Simulation summary

Task: estimate the result of a mean-field microkinetic model on optB88-vdW//rev-vdW-DF2 (worse than guessing on published processes) for thermal ALD of ZrSi2 on Si-terminated ZrSi2(021) (axes c < a < b) from ZrF4, then SiH2Cl2 (doses: 10 Pa for 2 s then 100 Pa for 10 s, with 5 s purges) (remark: this model missed its lab check; some by-products' volatility is assumed; no growth of ZrSi2, with solid ZrCl3 favoured; that may be false, as this functional puts deposition too far uphill).
Answer: net Si growth per cycle (100 °C) 0.00 atoms/nm², net Zr growth per cycle (100 °C) 0.00 atoms/nm², net Si growth per cycle (200 °C) 0.00 atoms/nm² and net Zr growth per cycle (200 °C) 0.00 atoms/nm²

Q: What does DFT (PBEsol) give for zinc blende GaN with Sr on 8.33% of the cation sites and Hf on 8.33% of the cation sites (stress-free, one quasi-random Ga40Sr4Hf4N48 cell) (remark: not checked against measurements)?
A: The energy relative to the wurtzite phase is 25.9 meV per formula unit.

Task: estimate the harmonic transition-state theory on r²SCAN+rVV10//rev-vdW-DF2 result for the reaction MoCp2Cl2* → MoCpCl2* + (Cp)* on Mo(110) precovered with 11.4 H per nm² (1.75 nm² cell) (remark: the same calculation in rev-vdW-DF2 missed its lab check on clean surfaces' barriers; any barrier to entering the layer is left out; DFT didn't follow the whole path; may be too fast, as any rise to the separated fragments isn't counted).
Answer: log10 of the reaction probability per collision from the gas (300 °C, if the layer doesn't block it) 0.0

Q: What does r2SCAN meta-GGA give for Ti-for-Mo substitution at the commensurate tetragonal MoSi2(110)/β-Si3N4(0001) interface (solute replacing Mo, d = 1.1 Å from the interface plane, solute density 1/0.53 nm⁻², coincidence cell 3:1, twist 29.9°, ε(Si3N4) = 3.1%, 2.8%) (remark: not checked against measurements; an idealized interface, with no sites tried inside the Si3N4)?
A: The segregation energy from a substitutional site in bulk MoSi2 (negative if bound) is 0.01 eV.

Task: estimate the rev-vdW-DF2 result for an ordered monolayer of the thiol C4H10S (R-SH → RS* + ½ H2, R = butyl) on bare Cu(110) (5.58 molecules per nm², 1 per cell) (remark: this kind of calculation missed its lab check; without the metal adatoms that real thiolates bind).
Answer: monolayer thickness (from the uncoated surface's top atom to the molecules', not counting H) 6.5 Å

Q: What does r²SCAN+rVV10 give for polar orthorhombic (Pca21) Hf0.5Zr0.5O2 with Al on 9.38% of the cation sites and V on 9.38% of the cation sites (stress-free, one quasi-random Hf13Zr13Al3V3O64 cell, single domain, axis 1 the long one and 3 along the polarization as counted from fluorite) (remark: not checked against measurements)?
A: The piezoelectric constant d31 is -25.1 pm/V, the piezoelectric constant d32 is -4.9 pm/V, the piezoelectric constant d15 is -52.4 pm/V and the piezoelectric constant d24 is 12.5 pm/V.

Task: estimate the harmonic transition-state theory on optB88-vdW//rev-vdW-DF2 result for HCHO(ads) → CH2(ads) + O(ads) on Rh(111) at a CH2CHCH2 precoverage of 3.0 nm⁻² (supercell area of 1.01 nm²) (remark: the same calculation in rev-vdW-DF2 missed its lab check on clean surfaces' barriers; any barrier to entering the layer is left out).
Answer: log10 of the reaction probability per collision from the gas (300 °C, if the layer doesn't block it) -4.0

Task: estimate the r²SCAN on HSE06 geometries result for a defect pair of In on a lattice site and a Ni interstitial defect (In_Si–Ni_i) in elemental silicon-I (charge 0, spin 1/2, about Cs symmetry, nucleus: Si with 4 Si at 2.36 Å, 5.89 Å from the atom with the most spin, mean of 2 alike).
Answer: net spin on the atom (in its Voronoi cell) 0.022 electrons

Task: estimate the HSE06 hybrid DFT result for the Sn–vacancy pair (SnC–VC) in cubic diamond (carbon) (lowest-energy structure taken separately for each charge).
Answer: transition level above valence band (-1/-2) 3.13 eV, pressure coefficient of the transition level's height above the valence band (-1/-2) 4 meV/GPa and pressure coefficient of the transition level's depth below the conduction band (-1/-2) 1 meV/GPa

Q: What does r²SCAN+rVV10 give for a lone Nb ad-atom directly on InP(110), with no layer in between (remark: this method missed its lab check on metal adatoms; one such structure, met by chance)?
A: The adsorption energy from the free atom, once it has entered or rearranged the surface is -4.988 eV.

Q: What does RPBE on rescaled r²SCAN geometries give for a free-standing 0.67 nm thick (100) film of TaC (tantalum(IV) carbide) [Fm-3m] (3 atomic layers thick, [001] transport direction, T = 300 K) (remark: not checked against measurements)?
A: The ballistic conductance per width (Fermi level shifted by -0.2 eV) is 7.39 G₀/nm, the ballistic conductance per width (Fermi level shifted by -0.1 eV) is 7.51 G₀/nm, the ballistic conductance per width (Fermi level shifted by +0.1 eV) is 7.88 G₀/nm and the ballistic conductance per width (Fermi level shifted by +0.2 eV) is 8.05 G₀/nm.

Task: estimate the result of a mean-field microkinetic model on RPBE//rev-vdW-DF2 (worse than guessing on published processes) for thermal ALD of CuAl2 on Al/Cu-terminated θ-CuAl2(101) from [CuI]3, then AlH(CH3)2 (doses: 10 Pa for 2 s then 100 Pa for 10 s, with 5 s purges) (remark: this model missed its lab check; growth may be false or begin too cold, as the functionals may put it too far downhill; growth from the precursor alone may be false; saturation is unsure, as dense layers rebuild the surface; self-limited growth, off the film's composition; the amount may depend on the film's assumed reach).
Answer: net Al growth per cycle (100 °C) 24 atoms/nm² and net Cu growth per cycle (100 °C) 27 atoms/nm²

Q: What does r2SCAN meta-GGA give for Ag_i migration in IrO2 (iridium(IV) oxide) [P42/mnm] (remark: a structure wasn't relaxed in its final electronic state)?
A: The Bader charge of Ag (in the lowest state) is 0.71 e, the magnetic moment of Ag (in the lowest state) is 0 μB, the relaxation volume (in the lowest state) is 13.0 Å³, the shortest Ag-O distance (in the lowest state) is 2.16 Å and the shortest Ag-Ir distance (in the lowest state) is 2.53 Å.

Task: estimate the rev-vdW-DF2 result for outward diffusion of O at the Si-terminated hexagonal MoSi2(10-11) surface (the most weakly bound atom of an adsorbed layer of 5.6 O atoms/nm² (4 per cell), with the others left on the surface, from its most stable site up to 2.15 Å deep to that on the surface) (remark: not checked against measurements; the saddle leads to a state with a displaced host atom; not the effective barrier, as the route passes a lower minimum that would trap the atom).
Answer: energy of the saddle point relative to the starting site (without zero-point energy) 0.16 eV

Q: What does HSE06 hybrid DFT give for Al-on-Ga substitutional defect near the amorphous Al2O3/amorphous InGaZnO4 heterointerface (z = 2.6 Å into amorphous InGaZnO4, with z = 0 at interface 2) (remark: one site in one model; shallow levels aren't counted)?
A: The stable charge across the gap of amorphous InGaZnO4 is 0.00 e.

Task: estimate the binary-encounter-Bethe (BEB) theory on G0W0 levels//ωB97X-D3(BJ) result for gaseous Zn(OAc) (name: (acetato)zinc) (remark: not checked against measurements).
Answer: electron-impact ionization rate coefficient (Maxwellian electrons, kT = 2 eV) 3.2e-16 m³/s, electron-impact ionization rate coefficient (Maxwellian electrons, kT = 3 eV) 2.2e-15 m³/s, electron-impact ionization rate coefficient (Maxwellian electrons, kT = 5 eV) 1.3e-14 m³/s and electron-impact ionization rate coefficient (Maxwellian electrons, kT = 10 eV) 6.7e-14 m³/s

Q: What does PBE0-D3(BJ)//ωB97X-D3(BJ) give for the reactant complex of the gas-phase abstraction Rh(EtCp)(cod) + CH3 → Rh(cyclo[C(CHCH3)CHCHCHCH])(cod) + CH4 (doublet; cod: 1,5-cyclooctadiene) (remark: not checked against measurements)?
A: The enthalpy at 298 K relative to the separated reactants is -3.8 kJ/mol.

Q: What does PBE0-D3(BJ)//ωB97X-D3(BJ) give for the gas-phase dissociative ionization e⁻ + Ta(NtBu)(NMe2)2 → Ta(NtBu)(NMe2) + NMe2⁺ (rearranged) + 2 e⁻ (remark: not checked against measurements)?
A: The thermochemical threshold energy at 0 K is 9.82 eV.

Task: estimate the r2SCAN meta-GGA result for VAl3 [I4/mmm] (D022 structure, in shear on (010) along [100], other stresses relaxed) (remark: this method missed its lab check).
Answer: ideal shear strength (first peak of the true stress) 25.1 GPa and ratio of the ideal strength to the shear modulus 0.168

Task: estimate the r²SCAN with a full core hole result for an O atom (neighbours Zn at 1.99 Å (which has 4 O), In at 2.09 Å (5 O), In at 2.14 Å (5 O), In at 2.21 Å (6 O)) in a-InZnO (In:Zn = 2:1) (pristine structure from quench run 6, 1 eV line broadening, absolute energy scale set by the measured peak of ZnO) (remark: such values missed their lab check; a learned potential made the glass).
Answer: onset of the O K-edge absorption (where the cross-section reaches 0.25 Mb) 531.80 eV, centroid of the O K-edge absorption (over 528 to 548 eV) 538.44 eV, peak energy of the O K-edge absorption (1st of 3 peaks) 534.4 eV, peak energy of the O K-edge absorption (2nd of 3 peaks) 536.2 eV and peak energy of the O K-edge absorption (3rd of 3 peaks) 539.2 eV

Q: What does HSE06 on r²SCAN geometries give for an O atom (bonded to 2 In and 2 Zn; 3.79 Å from the defect) at two interstitial H from a split H2 (charge 0; as one H on metal and a hydroxyl; the metals nearest to either H are Zn at 1.6 Å, Zn at 2.4 Å, Zn at 2.4 Å, Zn at 2.5 Å and In at 2.6 Å) in amorphous In-Zn oxide (In:Zn = 1:2) (remark: such values missed their lab check; a learned potential made the glass)?
A: The quadrupole coupling C_Q of ¹⁷O is -1.38 MHz.

Task: estimate the r²SCAN+rVV10//rev-vdW-DF2 result for the reaction Zr(CH3O)(MeCp)2(CH3)* → Zr(CH3O)(MeCp)2* + CH3* on Al-terminated D023-ZrAl3(110) (remark: the same calculation in rev-vdW-DF2 missed its lab check).
Answer: activation barrier from the adsorbed reactant 0.48 eV and energy of the transition state relative to the gas-phase reactant -0.94 eV

Q: What does LAK ΔSCF on r²SCAN geometries give for a Ga atom (neighbours O at 1.83, 1.83 and 1.85 Å; H at 1.60 Å; nearest metal Ga at 2.69 Å; 1.6 Å from the defect) at interstitial H (charge -1; as H on metal; nearest metals Ga at 1.6 Å, Ga at 2.0 Å, Ga at 3.1 Å, Ga at 3.6 Å and Ga at 3.6 Å) in am-Ga2O3 (remark: not checked against measurements; a learned potential made the glass; usually not the lowest form at this charge; without the cell's charged background, about 0.2 eV higher per unit of positive charge)?
A: The core-level Ga 2p binding-energy shift (relative to its element's mean in the defect-free film) is -0.53 eV.

Task: estimate the r2SCAN meta-GGA result for 3.0×10²¹ cm⁻³ Tl-doped SiC (polytype 4H, P63mc, C-site dopant fraction 6.25%) (r2SCAN cell dimensions of the dopant-free crystal, periodic neutral dopants, h site 4-fold coordinated by Si, local point group 3m, spin-orbit effects excluded) (remark: not checked against measurements; the structure may be peculiar to so small a cell; another form is close in energy, and other methods may prefer it).
Answer: mean energy of the Tl p level in the conduction band (above the valence band edge) 3.22 eV, bottom of the Tl p level in the conduction band (above the valence band edge) 2.97 eV, top of the Tl p level in the conduction band (above the valence band edge) 3.65 eV, filling of the Tl p level in the conduction band 0.0 % and share on Tl of the Tl p level in the conduction band 34 %